Simulation summary

At the r2SCAN level, ZrNb₂Mn (#71) shows a theoretical density of 8.042 g/cm^3, an average nearest-neighbor distance ⟨dNN⟩ of 2.723 Å, an a-axis length of 3.215 Å, a unit cell dimension b of 4.505 Å, a length of lattice vector c of 9.464 Å and a ⟨d⟩ from the Zr site to its 14 NNs of 3.008 Å. According to r2SCAN, Mo2Sn3Sb (Fmm2) has a theoretical density of 8.941 g/cm^3, an average nearest-neighbor distance ⟨dNN⟩ of 2.842 Å, an a-axis length of 5.494 Å, a unit cell dimension b of 9.438 Å, a length of lattice vector c of 9.595 Å and a ⟨d⟩ from the Sb site to its 15 NNs of 3.286 Å. At the r2SCAN level, Ti₅Mo₃ (#229) shows a theoretical density of 6.846 g/cm^3, an average nearest-neighbor distance ⟨dNN⟩ of 2.748 Å, an a-axis length of 6.347 Å and a ⟨d⟩ from the Ti site to its 8 NNs of 2.748 Å. According to r2SCAN, InAl4Sb3As2 (I-4m2) has a theoretical density of 4.401 g/cm^3, an average nearest-neighbor distance ⟨dNN⟩ of 2.598 Å, an a-axis length of 4.290 Å, a length of lattice vector c of 30.26 Å and a ⟨d⟩ from the Sb site to its 4 NNs of 2.656 Å. According to r2SCAN, In₇As₄Sb₃ (#160) has a theoretical density of 5.558 g/cm^3, an average nearest-neighbor distance ⟨dNN⟩ of 2.693 Å, an a-axis length of 4.459 Å, a length of lattice vector c of 76.44 Å and a ⟨d⟩ from the In site to its 4 NNs of 2.732 Å. At the r2SCAN level, Nb₅V₃Au₄ (#1) shows a theoretical density of 11.65 g/cm^3, an average nearest-neighbor distance ⟨dNN⟩ of 2.700 Å, an a-axis length of 5.168 Å, a unit cell dimension b of 6.734 Å, a length of lattice vector c of 6.995 Å and a mean V–neighbor distance (10 nearest neighbors) of 2.768 Å. At the HSE06+D3 level, NaAlP2SeS5 (P1) shows a theoretical density of 2.686 g/cm^3, an average nearest-neighbor distance ⟨dNN⟩ of 2.159 Å, an a-axis length of 6.076 Å, a unit cell dimension b of 6.128 Å, a length of lattice vector c of 6.977 Å and a mean nearest-neighbor distance dNN(Se) of 2.184 Å. At the HSE06 level, Ba₃SnTi₂O₉ (#164) shows a theoretical density of 6.544 g/cm^3, an average nearest-neighbor distance ⟨dNN⟩ of 2.153 Å, an a-axis length of 5.690 Å, a length of lattice vector c of 6.972 Å and a ⟨d⟩ from the Sn site to its 6 NNs of 2.069 Å.